Simulation summary

formula & case & functional & minimum chromium–nitrogen separation r$_{min}$ [angstrom] & distance from Cr to each of its 2nd to 4th closest N neighbours [angstrom] \\
\hline
wurtzite AlN & Cr-for-Al substitution (Cr$_{Al}$), q = -1, 4 unpaired spins & PBEsol & 2.00 & 2.03 \\